DFT results

| compound | symmetry | system | theory | remark | result |
|---|---|---|---|---|---|
| anatase TiO$_2$ | - | nearest-neighbor V$_\text{Ti}$–V$_\text{O}$ pair, charge -2, atom: Ti with 5 O at 1.78 to 1.95 Å, 2.2 Å from the defect | PBEsol ΔSCF on r2SCAN geometries | such values missed their lab check, which had only other elements; HSE06 may give another structure | core-level Ti 2p binding-energy shift (relative to the perfect crystal) -0.47 eV |
| amorphous HfO2 and amorphous SiO2 between TiN(001) electrodes with 1.7 more O per nm² | - | Ti atom (bonded to 5 N at 1.91 to 2.21 Å; 2.0 Å from the defect's centre; in the electrode's outer plane against the amorphous HfO2) at an O vacancy (2.1 Å into the amorphous HfO2 from the electrode's outer plane) in a stack | PBEsol ΔSCF on r2SCAN geometries | atoms' shifts narrowly missed their lab check; one small model of the interface; includes a wider rearrangement of the stack; atoms move off their sites | core-level Ti 2p binding-energy shift (relative to the same atom without the defect) -0.11 eV; initial-state part of the Ti 2p shift (relative to the same atom without the defect) -0.39 eV; final-state (screening) part of the Ti 2p shift (relative to the same atom without the defect) 0.28 eV |
| tetragonal SrTiO3 | I4/mcm | Zn on Ti's site, charge -2, atom: Ti with 6 O at 1.83 to 2.03 Å, 3.9 Å from the defect | r2SCAN ΔSCF | such values missed their lab check, which had only other elements | core-level Ti 2p binding-energy shift (relative to the perfect crystal) -0.22 eV; initial-state part of the Ti 2p shift (relative to the perfect crystal) -0.30 eV; final-state (screening) part of the Ti 2p shift (relative to the perfect crystal) 0.08 eV |
| AlN | - | nearest-neighbor H$_\text{i}$–Ti$_\text{Al}$ pair, charge 0, atom: Ti with 1 H at 1.72 Å and 4 N at 1.94 to 2.05 Å, part of the defect | HSE06 ΔSCF on r2SCAN geometries | such values missed their lab check, which had only other elements | core-level Ti 2p binding-energy shift (relative to Ti on Al's site at charge +1) -0.89 eV |
| TiN(001)/a-HfO$_2$/TiN(001) stack | - | Ti atom (bonded to 4 N at 2.00 to 2.12 Å and 1 O at 2.17 Å; 2.3 Å from the defect's centre; in the electrode's outer plane) at an N vacancy (in the electrode's outer plane) in a stack | r2SCAN ΔSCF | atoms' shifts narrowly missed their lab check; one small model of the interface; the stack has a lower, rebuilt form | core-level Ti 2p binding-energy shift (relative to the same atom without the defect) -0.24 eV |
| TiN(111)/orthorhombic Hf$_{0.5}$Zr$_{0.5}$O$_2$/TiN(111) stack with 5.6 additional O atoms per nm² | - | Ti atom (bonded to 1 H at 1.74 Å and 5 N at 2.14 to 2.20 Å; bonded to the added H; 2.3 Å into the electrode from the electrode's outer plane that the polarization points towards) at interstitial H (2.6 Å into the electrode from the electrode's outer plane that the polarization points towards) in a stack | PBEsol ΔSCF on r2SCAN geometries | atoms' shifts narrowly missed their lab check; one small model of the interface; the oxide has a head-to-head domain wall | core-level Ti 2p binding-energy shift (relative to the same atom without the defect) -0.05 eV; initial-state part of the Ti 2p shift (relative to the same atom without the defect) -0.08 eV; final-state (screening) part of the Ti 2p shift (relative to the same atom without the defect) 0.03 eV |
| TiN(001)/a-Al$_2$O$_3$/TiN(001) MIM structure with 5.2 added oxygen atoms per nm² | - | Ti atom (bonded to 6 O at 1.89 to 2.21 Å and 1 N at 2.16 Å; bonded to the added O; 2.0 Å into the amorphous Al2O3 from the electrode's outer plane) at interstitial O (2.1 Å into the amorphous Al2O3 from the electrode's outer plane) in a stack | PBEsol ΔSCF on r2SCAN geometries | atoms' shifts narrowly missed their lab check; one small model of the interface; the stack has a lower, rebuilt form; includes a wider rearrangement of the stack; atoms move off their sites; a final state screened by an electron from the metal, up to 1 eV under the poorly screened one | core-level Ti 2p binding-energy shift (relative to the same atom without the defect) 0.51 eV; initial-state part of the Ti 2p shift (relative to the same atom without the defect) 0.97 eV; final-state (screening) part of the Ti 2p shift (relative to the same atom without the defect) -0.46 eV |
| β-Si$_3$N$_4$ | - | nearest-neighbor V$_\text{N}$–Ti$_\text{Si}$ pair, charge -1, on the N site with 3 Si at 1.73 Å, atom: Ti with 3 N at 1.96 to 2.08 Å and 1 Si at 2.51 Å, part of the defect | PBEsol ΔSCF on r2SCAN geometries | such values missed their lab check, which had only other elements | core-level Ti 2p binding-energy shift (relative to Ti on Si's site at charge 0) -1.65 eV |